First-principles data

| Compound | Case | Theory | Remark | Quadrupole coupling C_Q of ⁷¹Ga [MHz] |
|---|---|---|---|---|
| amorphous indium gallium zinc oxide with an atomic ratio of In:Ga:Zn = 2:1:3 | Ga atom (bonded to 4 O at 1.82 to 1.90 Å) (the lower in coupling of 2 such), pristine structure from quench run 7 | HSE06 on r2SCAN geometries | such values missed their lab check; a learned potential made the glass | -15.0 |